Computed values

According to B3LYP-D4/C-PCM with no outer waters, [TiO(C2H4O2)(OH)2]2- (solvent: water) (distorted square pyramidal, singlet, ligand bound by 2 alcohol O; ligand, in any protonation state: ethylene glycol) has a shortest bond length from Ti to the ligand's alcohol O of 1.992 Å, a longest bond length from Ti to the ligand's alcohol O of 2.014 Å, a Ti–O(oxo) bond distance of 1.704 Å, a shortest bond distance r(Ti–OH) of 1.958 Å and a max. titanium–hydroxide bond length r(Ti–OH) of 1.974 Å.